DFT results

M06-2X predicts that NaS (R3m) (on the lattice of NaSe) has a calculated bandgap of 4.30 eV.

B3LYP gives ordered In0.75Al0.25As (I-42m) a calculated direct band gap of 1.206 eV.

LDA (VWN) gives PdSc2Zn (P4/mmm) a density of states within about 0.4 eV of the Fermi energy of 0.751 states/eV per atom.

SCAN predicts that TiNbZn2 (P4/mmm) (-2% uniaxial strain along [100]) has a density of states within about 0.2 eV of the Fermi energy of 0.610 states/eV per atom and an average Fermi velocity of 4.280 10⁵ m/s.

As measured, CoO2Pd (delafossite, R-3m) at ambient pressure has a resistivity of 2 μΩ cm (in the basal plane, 298 K). DFT (r2SCAN) gives delafossite CoO2Pd (at 5 GPa) an electrical resistivity at 300 K of 4.2 μΩ-cm.

DFT (r2SCAN) predicts that ordered AlP0.6Sb0.4 (R3m) (on the lattice of Ga5P3Sb2) (remark: without LO-TO splitting) has a highest-frequency Γ mode without LO–TO splitting of 458 cm-1.

SevenNet-l3i5 (machine-learned potential) predicts that FO4RuSr (C2/m) has a V/N of 20.7 A^3/atom.

PET-OMAD-S+D3(BJ) (machine-learned potential) predicts that AsNa3Se4 (I-43m) has a longitudinal sound velocity v_l (polycrystalline) of 3.189 km s⁻¹, a transverse sound velocity v_t of the polycrystalline aggregate of 1.721 km s⁻¹ and a θ_D from elastic constants of 203.3 K.